PBEsol on HSE06 geometries gives Ga on As's site next to O on As's site in zinc-blende GaAs (F-43m) (charge 0, spin 1/2, about C1 symmetry, nucleus: As with 4 Ga at 2.46 to 2.52 Å, 3.77 Å from the atom with the most spin) (remark: the isotropic part lacks core polarization; in a test radical the isotropic part was over 25% off the all-electron value) an isotropic ⁷⁵As hyperfine coupling a of 56.3 MHz and an axial ⁷⁵As hyperfine coupling b (A∥ = a + 2b) of 25.2 MHz.